{"formula": "ordered HgS0.25Se0.5Te0.25", "sg": "R3m", "xc": "HISS+SOC", "computed band gap [eV]": 0.00}
{"formula": "GaAu2AgBa", "sg": "I-4m2", "xc": "PBEsol", "lowest zone-centre optic mode frequency (negative when imaginary) [cm⁻¹]": 38.30}
{"formula": "In4RbI5", "sg": "I4/m", "case": "+2.25% biaxial strain in the (001) plane, other dimensions held", "xc": "r2SCAN", "remark": "without LO-TO splitting", "ω_max(Γ) [cm⁻¹]": 106}
{"formula": "Ca3Sr3GeO8", "sg": "C2/m", "case": "-1.5% biaxial strain in the (001) plane", "xc": "PBEsol", "V/N [Å^3/atom]": 14.8}
{"formula": "BaCuAl6", "sg": "P4/mmm", "xc": "HSE06", "density of states within about 0.2 eV of the Fermi energy [states/eV per atom]": 0.272}
{"formula": "Ni6CuNb", "sg": "Cmmm", "case": "-3% biaxial strain in the (001) plane", "xc": "PBEsol", "lowest zone-centre optic mode frequency (negative when imaginary) [cm⁻¹]": 112.4}
{"formula": "wurtz-stannite CdCu2SiS4", "expt.": "band gap = 2.45 eV (wurtz-stannite, 300 K, indirect)", "xc": "HSE06", "computed band gap [eV]": 2.34}
{"formula": "ScSeF", "sg": "C2/m", "case": "+2.25% biaxial strain in the (001) plane", "xc": "PBEsol0", "computed band gap [eV]": 3.42}